Simulation summary

| Formula | System | Method | Remark | Log10 of the reaction probability per collision (250 °C) |
|---|---|---|---|---|
| amorphous MoO3 with 4.1 OH per nm² (a model of molybdenum's native oxide) | reaction O-H* + Ru(acac)3 → O-Ru(acac)2* + Hacac (Ru(acac)3 = tris(acetylacetonato)ruthenium), 1.46 nm² cell, gas at 10 Pa | transition-state theory on rev-vdW-DF2//r2SCAN+rVV10 | this method missed its lab check on sticking probabilities; an upper limit; from a constrained structure, not a true saddle; one patch of a glass that a learned potential made; with estimated vibrations | -4.8 |